First-principles data

At the hybrid DFT (HSE06) level, MgRuO4 in Pnc2 (+1.6% biaxial strain in the (001) plane, other dimensions held) (remark: doubtful: it relaxed to a cell whose proportions differ from the given one's by over 8%) shows a calculated E_gap of 0.95 eV. According to DFT-PBEsol, Rb₂KPdCl₂F₄ in #87 has a calculated E_gap of 0.00 eV.